We ran DFT (PBE) on a Sb atom occupying a Ge lattice site (site 2 of 4) in Ge4Si3C (Pm) (25% Sb doping) and found that its length of lattice vector a is 6.869 Å, its lattice parameter b is 3.879 Å, its c-axis lattice parameter is 6.578 Å, its average of the 4 shortest interatomic distances from the doping site is 2.635 Å and its ΔV_atom/V_atom is 6.253 %. We ran DFT (PBE) on a Sb atom occupying a Si lattice site (site 6 of 9) in Ge5Si9 (R3m) (11.1% Sb doping) and found that its length of lattice vector a is 3.951 Å, its c-axis lattice parameter is 69.91 Å, its average of the 4 shortest interatomic distances from the doping site is 2.727 Å and its ΔV_atom/V_atom is 4.595 %. We ran DFT (PBEsol) on Ru (Cmcm) and found that its length of lattice vector a is 2.691 Å, its lattice parameter b is 4.661 Å, its c-axis lattice parameter is 4.246 Å, its theoretical density is 12.61 g/cm^3, its nearest-neighbor distance averaged over all atoms is 2.630 Å and its mean bond length at the Ru site for 12-fold coordination is 2.661 Å. In the lab, Ru (P63/mmc) shows a density of 12.2 g/cm³ (at STP). We ran DFT (PBE) on an O atom occupying a N lattice site in Hf4CN3 (Pm-3m) (1 out of 12) and found that its length of lattice vector a is 4.565 Å, its average of the 6 shortest interatomic distances from the doping site is 2.360 Å and its ΔV_atom/V_atom is 0.131 %. When WSiC2 (P3m1) is calculated with r2SCAN meta-GGA, the length of lattice vector a is 3.108 Å and the c-axis lattice parameter is 11.08 Å. We ran DFT (PBE) on rock-salt LaN (Fm-3m) and found that its length of lattice vector a is 5.305 Å, its theoretical density is 6.802 g/cm^3, its nearest-neighbor distance averaged over all atoms is 2.653 Å and its mean bond length at the La site for 6-fold coordination is 2.653 Å. As measured, it has a = 5.3 Å (NaCl type) and a density of 6.73 g/cm³ (cubic, 298 K). We ran rev-vdW-DF2 on Tl4InNbS6 (Cm) and found that its length of lattice vector a is 21.60 Å, its lattice parameter b is 4.005 Å, its c-axis lattice parameter is 7.374 Å and its β (conventional cell) is 101.0 deg. When an In atom occupying an Al lattice site (site 1 of 2) in Al4Hf2C5 (R-3m) (8.33% In doping) is calculated with DFT (PBE), the length of lattice vector a is 3.344 Å, the c-axis lattice parameter is 41.45 Å, the average of the 4 shortest interatomic distances from the doping site is 2.248 Å and the ΔV_atom/V_atom is 1.993 %.